Crystal, Space group, Case, Functional, Remark, Result
trigonal InGaSSe, P3m1, -, r2SCAN+D3(BJ), -, mean electron effective mass 0.17 m_e
Fe2IrRh6, C2/m, "(100) surface, 12.4 Å film", CHGNet 0.3.0 (machine-learned potential), -, surface energy 1.5 J/m2
monoclinic La₂Pd₅PtGa, Cm, -, rMS-RPBEl, doubtful: it includes the strain energy of another functional's geometry, energy of mixing from La2Pt6Ga and La2Pd6Ga in the C2/m structure -7.567 meV/atom
orthorhombic NbPtGe(001) slab, Pnma, 7.5-Å-thick slab, PBEsol, -, density of states within about 0.2 eV of the Fermi level 0.796 states/eV per atom
orthorhombic YbCoNiSi₂, F222, -, HSE06, -, theoretical band gap 0.0 eV
L12 NbRu₃, -, "Li-on-Nb substitution, sublattice concentration 1/8", HSE06, -, density of states within about 0.4 eV of the Fermi level 0.815 states/eV per atom
infinite-layer LaNiO₂, -, -, PBEsol+DMFT, -, largest lasting moment of a d shell in the paramagnet 0.808 μB; largest instantaneous moment of a d shell 1.082 μB
orthorhombic Tl₂TiO₃(100) slab, Pnma, 12.6-Å-thick slab, N12-SX, -, electron affinity 2.1 eV